At the transition-state theory on rev-vdW-DF2//r2SCAN+rVV10 level, acetic acid adsorbed on OH-covered Cu₂O(100) (5.6 bridging OH per nm²), a model for native Cu oxide (1.43 nm² cell) (remark: not checked against measurements) shows an Arrhenius Ea for molecular desorption at 250 °C of 0.70 eV, a log10[k_des,mol (s⁻¹)] at 150 °C of 9.0, a log10[k_des,mol (s⁻¹)] at 250 °C of 10.6, a log10[k_des,mol (s⁻¹)] at 350 °C of 11.6 and a log10[k_des,mol (s⁻¹)] at 450 °C of 12.4.

At the HSE06-D3(BJ)//r2SCAN+rVV10 with a ωB97M-V cluster correction level, the etch step (*Si)2(*SiH)Si(NH2) + H2O(g) → (*Si)2Si(NH2)(OH) + *SiH2 (H2O breaking the Si-Si dimer bond) on H-Si(100) surface (2×1, 1 H on each dimer atom) (1.18 nm² cell) (remark: r2SCAN+rVV10 missed its lab check on barriers) shows an E_act (adsorbed reactants → TS) of 1.35 eV, an ETS (relative to separated reactants) of 1.05 eV and a reverse activation barrier of 2.16 eV.

At the r2SCAN+rVV10 level, the reaction MoOCl4 → MoOCl3* + Cl* at a full inhibitor layer of butanethiol (bound by BuSH → C4H9S* + ½ H2; 5.6 per nm²), less one molecule per cell, on clean TiN(100) (1.78 nm² cell) (remark: not checked against measurements; other bonds change too; the inhibitors move aside, over an unknown barrier; the reference layer relaxed to a lower form) shows an energy of the adsorbed products relative to the separated reactants of -2.10 eV.

According to PBEsol, the band of the torsion of OH bonded to Zn (4 modes per cell) on hydroxylated WZ ZnO(101̄0) (per nm²: 3.0 terminal OH, 3.0 μ-OH, 3.0 H₂O) (1.3 nm² cell) (remark: such values missed their lab check in r2SCAN+rVV10) has an intensity-weighted mean harmonic frequency of 465 cm^-1.

At the r2SCAN+rVV10//rev-vdW-DF2 level, the cleavage of surface-bound AlI into adsorbed Al and I atoms on the Al-terminated (110) facet of Al₃Ti (remark: this method puts whole depositions too far uphill) shows a reaction energy for separately adsorbed reactants and products of 0.19 eV.

At the LC-ωPBE-D3(BJ)/SMD//B3LYP-D4 level, the aqueous cleavage of the Si-O bond of Si(OSiH3)3-OH (a cluster model of SiO2) by HF with H3O⁺ (3 further explicit waters, etchant at 1 mol/L, its parts already together, associative path) (remark: this method missed its lab check) shows a ΔG‡ at 25 °C (maximum rise in G from the reactants or any prior minimum) of 77.4 kJ mol⁻¹ and a log10 of the per-bond transition state theory rate in s⁻¹ at 25 °C with 1 M preformed etchant complex of -0.8.

According to r2SCAN, an O atom (bonded to 2 In, 1 Ga and 1 Zn at 1.86 to 2.59 Å) in amorphous-phase InGaZnO₄ (defect-free, quenched sample 7) (remark: such values missed their lab check; a learned potential made the glass) has a ¹⁷O C_Q of -2.25 MHz and an asymmetry parameter η of the electric field gradient tensor of 0.71.

According to HSE06, a S interstitial in HfO₂ (hafnium oxide) (space group Pca2₁, #29) (in the lowest form on its migration path) (remark: a rival form or path lies close; not checked against measurements) has a lowest eigenvalue of the elastic dipole tensor in charge state -2, with the Fermi level at the VBM (positive for lattice expansion) of 14.4 eV, an elastic dipole P_mid (intermediate eigenvalue, positive for outward expansion of the crystal), charge -2, EF = VBM of 30.0 eV and a largest elastic dipole eigenvalue at charge -2, Fermi energy at the valence-band maximum (positive if the lattice expands) of 35.1 eV.

According to optB88-vdW//rev-vdW-DF2, the reaction Ti(N(CH3)2)2Cl2* + SiH3* → Ti(N(CH3)2)2Cl* + SiH3Cl* on Si-terminated C54-TiSi2(111) (remark: this method puts whole depositions too far uphill; a pose with a barely broken bond is lower) has a reaction energy for separately adsorbed reactants and products of 0.81 eV.

At the HISS level, missing O atom near the interface of amorphous HfO₂ with amorphous InGaZnO₄ (0.0 Å into the amorphous HfO2 from interface 1) (remark: one site in one model; one charge is only metastable; includes a wider rearrangement of the stack; a lower structure may be missing; the same calculation in HSE06 missed its lab check) shows a +2/+1 CTL referenced to the VBM of amorphous InGaZnO₄ of 4.88 eV and a +2/0 CTL referenced to the VBM of amorphous InGaZnO₄ of 4.09 eV.

According to r2SCAN + dilute-defect thermodynamics with r2SCAN vibrations, an Al-site vacancy in Re₂Al (space group I4/mmm, #139) (remark: this method missed its lab check on diffusion in compounds) has a log10 of the equilibrium defect concentration per lattice site at 400 °C in the stoichiometric crystal of -21.0, a lg cd at thermal equilibrium, 400 °C, +0.2 at.% Al off stoichiometry, cd per lattice site of -25.8 and a lg cd at thermal equilibrium, 400 °C, +0.2 at.% Re off stoichiometry, cd per lattice site of -16.2.

According to r2SCAN, an ordered alloy with C on 1 of 8 Al sites in AlN (space group P63mc) (wurtzite structure, neutral Al7CN8 cell of symmetry P3m1, in shear on (10-10) along [-12-10], other stresses relaxed) (remark: run without spin, though a magnetic state lies lower at the highest stress) has a length of the most stretched Al–N bond at 0% shear strain of 1.991 Å, a length of the most stretched Al–N bond at 1.4% shear strain of 1.997 Å, a length of the most stretched Al–N bond at 3.5% shear strain of 2.009 Å, a length of the most stretched Al–N bond at 7% shear strain of 2.034 Å, a length of the most stretched Al–N bond at 10.5% shear strain of 2.065 Å and a length of the most stretched Al–N bond at 14% shear strain of 2.101 Å.